Computed values

substrate-free HfO2 film 8 cation layers thick, cut parallel to the (112) plane of the tetragonal P42/nmc crystal, indexed on a 3.6 × 3.6 × 5.2 Å cell, with 4 H2O taken up on each face per 36 Å² cell / one-shot HSE06 on r2SCAN+rVV10 orbitals and geometries (remark: not checked against measurements; it may have no barrier to the lower form; some molecules are loosely bound and turn easily; sensitive to the arrangement of H; only metastable; the k-mesh can miss a band edge) / χ (bulk CBM, two-surface average) 0.67 eV
freestanding (001)-oriented ZrO2 thin film 6 cation layers thick, cut from the ferroelectric orthorhombic Pca2_1 phase, polar axis c, 1×2 cell, with 3 × (F⁻ added on the positive face and O replaced by F on the negative face) per 53 Å² cell / r2SCAN+rVV10 (remark: not checked against measurements; the k-mesh can miss a band edge) / EA (bulk band edge, positive polar face) 3.14 eV / electron affinity of the P− face measured from the bulk E_C 3.44 eV
isolated slab with 5 metal-atom layers built from bulk non-polar Pbcn Hf0.5Zr0.5O2 in the (111) orientation, indexed on a 4.9 × 5.7 × 5.2 Å cell, Hf and Zr in alternate planes, at +3% biaxial strain, bare / one-shot HSE06 on r2SCAN+rVV10 orbitals and geometries (remark: not checked against measurements; it may have no barrier to the lower form; only metastable; the k-mesh can miss a band edge) / EA (bulk band edge, positive polar face) 2.12 eV / electron affinity of the P− face measured from the bulk E_C 2.21 eV